* Be–I pair (neutral atoms, isolated), lowest electronic state found, head-on collision, by centre-of-mass energy: scalar-relativistic MP2 (remark: not checked against measurements) distance of closest approach r0 at E = 1 eV 1.622 Å, distance of closest approach r0 at E = 3 eV 1.541 Å, distance of closest approach r0 at E = 10 eV 1.369 Å, distance of closest approach r0 at E = 30 eV 1.132 Å, distance of closest approach r0 at E = 100 eV 0.829 Å, distance of closest approach r0 at E = 300 eV 0.595 Å